cubic germanium (space group Fd-3m), Ge-site Al at the (111) ESF, q = 0, impurity together with the carrier it contributes, as at high dopant concentration
functional: r2SCAN (VASP)
ΔV_rel at a site remote from the fault plane: 2.0 Å3

rutile tin dioxide, B_i, most stable configuration on the diffusion path
functional: HSE06
remark: not checked against measurements
charge-state +3 relaxation volume, Fermi level pinned to the valence band edge: 3.6 Å3
Ω_rel for q = +3 with EF at the conduction-band minimum: 30.1 Å3

alpha-alumina (space group R-3c), Cl_O–v_O pair, most stable configuration on the diffusion path
functional: HSE06
remark: a rival form or path lies close; the pair may not be bound; not checked against measurements
charge-state +3 relaxation volume, Fermi level pinned to the valence band edge: 17.7 Å3
Ω_rel for q = +3 with EF at the conduction-band minimum: 42.3 Å3

alpha-quartz silica, Os_Si, ground-state structure at each charge state q
functional: HSE06
remark: the spin is unsure; not checked against measurements
relaxation volume of the defect with charge 0: 8.7 Å3
dE_f/dε for biaxial strain in the (001) plane, tension positive, q = 0: -3 meV/%
minimum ∂E_form/∂ε over orientations, uniaxial tension along [100] with lateral relaxation, charge state 0: -17 meV/%
strain derivative of the defect formation energy for uniaxial stress along [100] (tensile strain positive), charge state 0, maximum over defect orientations: 28 meV/%

zinc-blende gallium arsenide, Al_Ga–v_Ga pair, most stable configuration on the diffusion path
functional: r2SCAN
remark: a rival form or path lies close; this method missed its lab check
charge-state -3 relaxation volume, Fermi level pinned to the valence band edge: -13.0 Å3
Ω_rel for q = -3 with EF at the conduction-band minimum: -66.2 Å3

monoclinic HfO2 (space group P21/c), Ti on Hf's site next to interstitial N, in its lowest form at each charge
functional: r2SCAN
remark: not checked against measurements
charge-state +1 relaxation volume, Fermi level pinned to the valence band edge: -3.1 Å3
Ω_rel for q = +1 with EF at the conduction-band minimum: -2.2 Å3
formation energy shift per percent of tensile biaxial (001) strain, q = +1, at EF = EV: 10 meV/%
∂E_form/∂ε for [100] uniaxial loading with free lateral relaxation, tensile strain positive, charge +1, Fermi energy at the VBM: 45 meV/%

TiN (space group Fm-3m), Ti vacancy at the top of the slip by 1/2[1-10] on (110)
functional: r2SCAN
ΔV_rel at a site remote from the fault plane: -3.2 Å3

Al3Nb (space group I4/mmm), Ru on Al's site, the 2b Al site, D022 structure
functional: r2SCAN
relaxation volume V_rel calculated with a supercell of 256 lattice sites: 0.7 Å3
shortest defect–Nb distance: 2.74 Å
Q_Bader(Ru), defect atom: -1.80 e

monoclinic HZO (space group Pc), v_O–v_Zr pair, ordered alloy, lowest-energy configuration for each charge state
functional: r2SCAN
remark: not checked against measurements
charge-state -4 relaxation volume, Fermi level pinned to the valence band edge: 8.4 Å3
Ω_rel for q = -4 with EF at the conduction-band minimum: 0.0 Å3
formation energy shift per percent of tensile biaxial (001) strain, q = -4, at EF = EV: -66 meV/%
∂E_form/∂ε for [100] uniaxial loading with free lateral relaxation, tensile strain positive, charge -4, Fermi energy at the VBM: 65 meV/%

B20 cobalt monosilicide (space group P2_13), B_Si
functional: RPBE
remark: not checked against measurements
V_rel: -4.9 Å3
local magnetic moment on the solute atom: 0.0 μB
total magnetization change on defect formation: 0.0 μB
strain derivative of the formation energy under tensile biaxial strain in the (001) plane: 77 meV/%
formation energy change per unit tensile strain under [100] uniaxial stress: 28 meV/%

cubic calcium fluoride, Li_i, most stable configuration on the diffusion path
functional: HSE06
remark: not checked against measurements
charge-state +1 relaxation volume, Fermi level pinned to the valence band edge: 6.9 Å3
Ω_rel for q = +1 with EF at the conduction-band minimum: 19.1 Å3

cubic silver (space group Fm-3m), O–vacancy complex, O adjacent to 4 Ag
functional: r2SCAN
remark: rough, from a coarse k-mesh
V_rel: -5.5 Å3